interstitial oxygen in amorphous gallium zinc oxide (Ga:Zn = 1:1), at a site where it rests at charge 0 as a peroxide ion, with O bonded to Ga at 1.94 Å, Zn at 2.05 Å, Zn at 2.06 Å, and O bonded to Zn at 1.95 Å, Zn at 2.33 Å, Zn at 2.41 Å, Fermi level at the conduction band minimum, against ½O2 / hybrid DFT (HSE06) (remark: a learned potential made the glass; not checked against measurements, and a related check on crystals missed; one site in one model) / E_f (q = 0) 1.08 eV / E_f (q = -2) -1.53 eV
Be (space group P63/mmc), cleavage on the (0001) plane, cut between atomic planes 1.78 Å apart / PBEsol on rescaled r2SCAN geometries (remark: not checked against measurements) / Griffith work of fracture after relaxation in a 1×1 in-plane cell (both fracture surfaces together) 3.91 J/m^2 / unrelaxed work of separation (both surfaces combined) 3.94 J/m^2 / σ_max of the rigid traction–separation curve (estimated at the r²SCAN peak position) 38.2 GPa
Si dangling bond (backed by two Si and one O) near the interface of SiO2 on Si(001) (model 3), 0.7 Å into the Si from interface 2, total charge 0, reaction: Si-H → H in one of that atom's back bonds / hybrid DFT (HSE06) (remark: one path at one site in one model; this method missed its lab check) / Ea,fwd 1.96 eV / reverse barrier 0.06 eV / reaction energy 1.89 eV
amorphous InGaZnO₄ with a low mass density of 5.53 g cm⁻³, O atom (neighbours Ga at 1.82 Å (which has 4 O), Zn at 1.95 Å (4 O), Ga at 1.96 Å (3 O); 3.04 Å from the defect) at an O vacancy (charge 0; the missing O was bonded to 1 In and 2 Ga; nearest metals Ga at 1.5 Å, In at 1.7 Å, Ga at 2.5 Å, Zn at 3.3 Å and In at 3.4 Å) / HSE06 on r2SCAN geometries (remark: such values missed their lab check; a learned potential made the glass) / oxygen-17 quadrupolar coupling C_Q 4.94 MHz / quadrupole asymmetry parameter η 0.52
defect complex of an oxygen vacancy and an added nitrogen atom near the a-HfO₂/a-In₂O₃ heterointerface, 2.4 Å into the amorphous In2O3 from interface 1 / DFT (r2SCAN) (remark: one site in one model; the glass itself may hold the carrier; includes a wider rearrangement of the stack; the same calculation in HSE06 missed its lab check) / trap energy ET − EV for the +4/+2 transition, with respect to the a-In₂O₃ valence band 1.05 eV
one Ag atom adsorbed on bare NiSi(010) (Pnma, b < a and b < c) / transition-state theory on RPBE with r2SCAN+rVV10's prefactor (remark: the same calculation in r2SCAN+rVV10 missed its lab check on barriers; the thin slab distorts; the surface is metastable, as it has a lower form) / single-path hopping rate in the second most favourable direction at 25 °C 190 s⁻¹ / single-path hopping rate in the second most favourable direction at 100 °C 21000 s⁻¹ / single-path hopping rate in the second most favourable direction at 250 °C 4.2e+06 s⁻¹ / single-path hopping rate in the second most favourable direction at 400 °C 8e+07 s⁻¹
reaction Cu(cod)* + O* → Cu* + cyclo[CH(O)CH2CH2CHCHCH2CH2CH]* on Cu(111), cod: 1,5-cyclooctadiene / RPBE//rev-vdW-DF2 (remark: the saddle is only one stage's, and another may be higher; the barrier may be too low, as DFT didn't follow the whole path; DFT didn't follow the whole path) / Ea relative to separately adsorbed reactants 1.65 eV
gaseous (diethylamino)silane (SiH3(NEt2)), N atom (bonded to 2 C and Si), isolated molecule / PBEsol ΔSCF on r2SCAN+rVV10 geometries / nitrogen 1s ionisation energy referred to the vacuum level and calibrated against one measured line 404.13 eV / nitrogen 1s core-electron binding energy shift (ΔCEBE) from N bonded to 3 H in gaseous NH₃ -1.39 eV
NH₂/NH-terminated β-Si₃N₄(0001) (6.0 NH₂/nm², 6.0 NH/nm²), etch step (*N)2SiF2 + MeOH(g) → (*N)SiF2(OCH3) + *NH (MeOH breaking the Si-N back bond; once the site has reacted with 1 HF; the site also has a dative bond to *NH2), 1.50 nm² cell / transition-state theory on HSE06-D3(BJ)//r2SCAN+rVV10 with a ωB97M-V cluster correction (remark: r2SCAN+rVV10 missed its lab check on barriers) / log10 reaction rate (s⁻¹ per free site, from gas, 1 Torr, 25 °C) -23.7 / log10 reaction rate (s⁻¹ per free site, from gas, 1 Torr, 250 °C) -13.4 / log10 reaction rate (s⁻¹ per free site, from gas, 1 Torr, 600 °C) -7.8 / log10(k/s⁻¹) for barrier crossing from the adsorbed state at 25 °C -21.7 / log10(k/s⁻¹) for barrier crossing from the adsorbed state at 250 °C -7.9 / log10(k/s⁻¹) for barrier crossing from the adsorbed state at 600 °C -0.6
cubic diamond (C), N interstitial, charge +1, C2 but nearly C2v symmetry, local vibrational mode: the 3rd highest of 3 / PBEsol at r2SCAN's lattice / vibrational frequency in the harmonic approximation 1413 cm^-1
one Ir atom on a free-standing GaS monolayer missing one S atom from its upper face / HSE06+rVV10 on r2SCAN+rVV10 geometries (remark: the same calculation in r2SCAN+rVV10 missed its lab check; the highest hop lies on one face, not in the crossing) / saddle-point energy for permeation relative to the free atom -1.59 eV / relative energy of the pass-through transition state (zero: adatom on pristine sheet) 1.57 eV
tetragonal (P42/nmc) HfO2 with Nd on 12.5% of the cation sites and compensating vacancies on 3.12% of the O sites, stress-free, one quasi-random Hf28Nd4O62 cell / r2SCAN+rVV10 (remark: this method missed its lab check; the tetragonal cell is distorted, and is tetragonal only on average; the cell is held, and may deform if free; linear only in small fields) / mean static dielectric constant at fixed strain 42.0 / minimum principal value of the static relative permittivity tensor at fixed strain 24.0 / ε2^S (static, ε1^S ≤ ε2^S ≤ ε3^S, principal values) 44.9 / ε_max^S (static, largest principal value) 57.3
anosovite-type N₅Ta₃, H incorporated on the N sublattice, on the 8f site with 3 Ta neighbours at a mean 2.01 Å, with the pure elements as reservoirs / rev-vdW-DF2 with HSE06 band edges (remark: not checked against measurements) / formation energy (EF = Eg/2) 0.78 eV / equilibrium charge state for a mid-gap Fermi level 2 e
Cl on O's site in amorphous In-Ga-Zn oxide (In:Ga:Zn = 10:1:1), Fermi level at the conduction band minimum, against ½Cl2 and ½O2 / HSE06 (relaxed in HSE06) (remark: a learned potential made the glass; not checked against measurements; the sites that gave a value needn't be typical; some sites trap no further electrons; some of its traps are shallow in r2SCAN, and may ionise in a larger cell) / standard deviation of the formation energy over sites, charge state -1 0.56 eV
W (space group Im3̄m), Sc on a lattice site / RPBE + defect scattering theory (remark: spin-orbit coupling would change it) / specific residual resistivity (dilute limit) 3.38 μΩ cm per at.%
adsorbed Ir3 cluster on an α-cristobalite SiO₂(101) slab with areal densities of 2.4 nm⁻² for OSi(CH3)3 and 2.4 nm⁻² for OH, lowest form found, unreacted with the surface / DFT (PBEsol) (remark: the same calculation in r2SCAN+rVV10 missed its lab check; may include a change of the surface itself; an atom lies within the surface; rests on an intact structure that is metastable against reacting with the surface) / energy gain per atom on clustering of isolated adatoms (positive if clustering is favorable) 1.79 eV / reaction energy for cluster(N) → cluster(N−1) + isolated adatom, all adsorbed 3.93 eV / energy per atom relative to the bulk metal 3.98 eV / Eb = (E_slab + n E_atom − E_cluster/slab)/n 4.40 eV
LiTaO₃ (space group R3c), 180° domain boundary on (101̄0), the X wall, at +3% biaxial strain across the polar axis / HSE06 on r2SCAN+rVV10 geometries (remark: not checked against measurements; the cell's two walls differ) / domain wall energy per unit area 73.6 mJ/m² / domain-wall motion barrier per unit wall area 5.6 mJ/m²
amorphous InGaZnO_x (In/Ga/Zn molar ratio 3/1/1), O atom (bonded to 2 In and 1 Ga; 2.37 Å from the defect) at interstitial H (charge -1; as H on metal; nearest metals In at 1.8 Å, Ga at 1.8 Å, In at 3.1 Å, Ga at 3.1 Å and In at 3.4 Å) / DFT (r2SCAN) (remark: not checked against measurements; a learned potential made the glass; usually not the lowest form at this charge; without the cell's charged background, about 0.2 eV higher per unit of positive charge; with the core hole its sign may differ) / O 1s binding energy shift in the initial-state approximation, relative to the O mean in the pristine film -0.30 eV / O 1s binding energy shift in the initial-state approximation, relative to the same atom without the defect -0.24 eV
Ru(Me-amd)2(CO) adsorbed on Ru(10-11), Me-amd: N,N'-dimethylacetamidinate / rev-vdW-DF2 / Ru–C bond distance in the adsorbate 2.08 Å / C–O bond distance in the adsorbate 1.20 Å
CW (space group P6̄m2), freestanding 1.28-nm-thick (0001)-oriented thin film, 9 atomic layers, both faces W-terminated, 300 K, current along [11-20] / PBEsol on rescaled r2SCAN geometries (remark: not checked against measurements) / width-normalised Sharvin conductance GSh/W 6.99 G₀/nm / area-specific ballistic conductance G_bal/A 0.426 ×10¹⁵ S/m² / ballistic conductance per unit area normalised by its bulk value 1.40 / ratio of electrical conductivity to that of the bulk for a common constant relaxation time 1.44
P-doped 4H-SiC (P6₃mc, 1.3×10²¹ cm⁻³, 2.78% of C sites substituted), periodic array of neutral dopants, site beside 4 Si (hexagonal), at the undoped r2SCAN lattice, site symmetry 3m, no spin-orbit coupling / LAK on r2SCAN geometries (remark: the same calculation in HSE06 missed its lab check; another form is close in energy, and other methods may prefer it) / Fermi level with the valence band maximum set to zero 3.160 eV / electron optical effective mass 0.463 m_e / bare plasma frequency ωp 2.00 eV
adsorbate-free Rh(111), C atom (bonded to H, 2 C and Ru, and to Rh of the surface) of intact adsorbed Ru(EtCp)2, coverage 1.01 per nm² / r2SCAN ΔSCF on r2SCAN+rVV10 geometries (remark: its lab check passed, but had no case like this; partly dissociated, with a bond stretched by over 18%) / C 1s core-level binding energy relative to EF (calibrated against one experimental peak) 284.43 eV
amorphous oxide of Ga and Zn in the atomic ratio 2:1, O atom (bonded to 4 Ga at 1.89 to 2.18 Å), defect-free, quenched sample 2 / LAK on r2SCAN geometries (remark: such values missed their lab check; a learned potential made the glass) / oxygen-17 quadrupolar coupling C_Q 3.30 MHz
N₂* -> 2 N* on Al-terminated RuAl(100) / rev-vdW-DF2 (remark: not checked against measurements) / ΔEr (each adsorbed species calculated separately) -0.50 eV